## a-HfO$_{2}$ (6.7 OH/nm²), H2O adsorbed on a full inhibitor layer of 3-hexyne (bound by hexyne + H* → C6H11*; 2.5 per nm²), 1.19 nm² periodic slab model
transition-state theory on r²SCAN+rVV10 results
remark: this method missed its lab check on layers' densities and losses; one patch of a glass that a learned potential made
E$_{a}$(molecular desorption, 250 °C) in the Arrhenius rate law: 0.93 eV
log₁₀ of the Arrhenius prefactor for desorption of the intact molecule, in s⁻¹, at 250 °C: 16.6
150 °C rate constant for desorption as the intact molecule, as log10(k/s⁻¹): 5.5
250 °C rate constant for desorption as the intact molecule, as log10(k/s⁻¹): 7.6
350 °C rate constant for desorption as the intact molecule, as log10(k/s⁻¹): 9.0
450 °C rate constant for desorption as the intact molecule, as log10(k/s⁻¹): 10.0

## clean (110) facet of Mo, pinacolborane adsorbed, 1.12 nm² periodic slab model
transition-state theory on optB88-vdW//r²SCAN+rVV10 results
remark: not checked against measurements
E$_{a}$(molecular desorption, 250 °C) in the Arrhenius rate law: 1.79 eV
150 °C rate constant for desorption as the intact molecule, as log10(k/s⁻¹): -3.8
250 °C rate constant for desorption as the intact molecule, as log10(k/s⁻¹): 0.3
350 °C rate constant for desorption as the intact molecule, as log10(k/s⁻¹): 3.1
450 °C rate constant for desorption as the intact molecule, as log10(k/s⁻¹): 5.0

## clean (110) facet of W, tetrakis(dimethylamido)hafnium adsorbed on a full inhibitor layer of methoxytrimethylsilane (bound by SiMe3(OMe) → SiC4H11O* + ½ H2; 2.7 per nm²), less one molecule per cell,, 1.48 nm² periodic slab model
transition-state theory on rev-vdW-DF2//r²SCAN+rVV10 results
remark: not checked against measurements; its electronic state is in doubt; with estimated vibrations
E$_{a}$(molecular desorption, 250 °C) in the Arrhenius rate law: 0.85 eV
150 °C rate constant for desorption as the intact molecule, as log10(k/s⁻¹): 9.0
250 °C rate constant for desorption as the intact molecule, as log10(k/s⁻¹): 10.9
350 °C rate constant for desorption as the intact molecule, as log10(k/s⁻¹): 12.2

## bare TiN(100) slab, RuO4 adsorbed on a full inhibitor layer of 1,3-dimethylimidazol-2-ylidene (bound by IMe → C5H7N2* + ½ H2; 3.4 per nm²), less one molecule per cell,, 1.78 nm² periodic slab model
transition-state theory on r²SCAN+rVV10 results
remark: not checked against measurements; its electronic state is in doubt; with estimated vibrations
E$_{a}$(molecular desorption, 250 °C) in the Arrhenius rate law: 7.38 eV
log₁₀ of the Arrhenius prefactor for desorption of the intact molecule, in s⁻¹, at 250 °C: 17.8
150 °C rate constant for desorption as the intact molecule, as log10(k/s⁻¹): -70.1
250 °C rate constant for desorption as the intact molecule, as log10(k/s⁻¹): -53.3
350 °C rate constant for desorption as the intact molecule, as log10(k/s⁻¹): -41.9